DFT results

Crystal  Symmetry  System  Functional  Remark  Highest Γ-point phonon frequency [cm-1]
C8H10  Pbca  biaxial ε∥ = -1.5%, (100) plane  PET-OMat-S+D3(BJ) (machine-learned potential)  without LO-TO splitting  3360
C2H7N3O2  P-1  at 2 GPa  rVV10  without LO-TO splitting  3177
AlGa3S4Cl4  Cm  -  PET-OMAD-S+D3(BJ) (machine-learned potential)  without LO-TO splitting  537
Ni5Ag3  Pmm2  -  MACE-MPA-0 (machine-learned potential)  without LO-TO splitting  233